Computed values

| Crystal | Space group | Case | expt. | Method | Result |
|---|---|---|---|---|---|
| trigonal Cd7 Hg1 S6 Se2 | P3m1, #156 | - | - | r2SCAN meta-GGA | density 5.263 g/cm³; mean distance to the nearest neighbour 2.562 Å; lattice constant a 4.209 Å; lattice constant c 27.51 Å; mean distance from the Cd site to its 4 nearest neighbours 2.579 Å |
| orthorhombic Hf3 N4 | Pnma, #62 | - | Hf3 N4 (cubic (c-Hf3 N4), I-43d): density 13.06 g/cm³ | GGA-PBEsol | density 11.80 g/cm³; mean distance to the nearest neighbour 2.105 Å; lattice constant b 3.223 Å; lattice constant c 10.65 Å; mean distance from the Hf site to its first shell of neighbours 2.238 Å |
| trigonal C1 Mo3 N5 Ti3 | P3m1, #156 | - | - | r2SCAN meta-GGA | density 7.182 g/cm³; mean distance to the nearest neighbour 2.122 Å; lattice constant a 2.976 Å; lattice constant c 15.48 Å; mean distance from the Mo site to its 6 nearest neighbours 2.185 Å |
| monoclinic Cr1 Mo6 Ta1 | C2/m, #12 | C2/m order | - | r2SCAN meta-GGA | density 10.89 g/cm³; mean distance to the nearest neighbour 2.670 Å; lattice constant a 10.85 Å; lattice constant b 8.873 Å; lattice constant c 7.683 Å; β of the conventional cell 90.08 ° |
| tetragonal Co1 Fe2 | I4/mmm, #139 | - | - | GGA-PBEsol | density 8.550 g/cm³; mean distance to the nearest neighbour 2.424 Å; lattice constant a 2.797 Å; lattice constant c 8.472 Å; mean distance from the Co site to its 12 nearest neighbours 2.549 Å |
| monoclinic As1 Ga4 In3 N6 | Cm, #8 | - | - | r2SCAN meta-GGA | density 6.387 g/cm³; mean distance to the nearest neighbour 2.024 Å; lattice constant a 15.11 Å; lattice constant b 3.422 Å; lattice constant c 8.480 Å; β of the conventional cell 111.9 ° |
| tetragonal Al1 Co1 Sn1 | I4mm, #107 | - | - | GGA-PBEsol | density 7.414 g/cm³; mean distance to the nearest neighbour 2.588 Å; lattice constant a 3.294 Å; mean distance from the Co site to its 14 nearest neighbours 2.886 Å |
| rhombohedral Sb1 Si1 | R3m, #160 | - | - | r²SCAN+D3(BJ) | density 4.407 g/cm³; mean distance to the nearest neighbour 2.466 Å; lattice constant a 3.977 Å; lattice constant c 24.73 Å; mean distance from the Sb site to its 3 nearest neighbours 2.593 Å |